Simulation summary

1. low-density a-InGaZnO4 model with ρ = 4.75 g·cm⁻³, metal atom (of those within 4 Å) whose 1s level changes most at interstitial H (charge +1): HSE06 ΔSCF on r²SCAN geometries (remark: not checked against measurements; a learned potential made the glass; without the cell's charged background, about 0.2 eV higher per unit of positive charge; some sites include a lasting rearrangement of the glass) Ga 2p core-level shift (CLS) averaged over 10 Ga sites and referenced to the mean Ga binding energy in the defect-free film 0.30 eV, minimum Ga 2p core-level binding-energy shift over 10 Ga sites (relative to the Ga mean in the defect-free film) -0.30 eV, highest Ga 2p core-level shift among 10 Ga sites, relative to the mean Ga 2p binding energy of the defect-free film 1.01 eV, In 3d core-level shift (CLS) averaged over 11 In sites and referenced to the mean In binding energy in the defect-free film 0.37 eV, minimum In 3d core-level binding-energy shift over 11 In sites (relative to the In mean in the defect-free film) 0.03 eV, highest In 3d core-level shift among 11 In sites, relative to the mean In 3d binding energy of the defect-free film 0.76 eV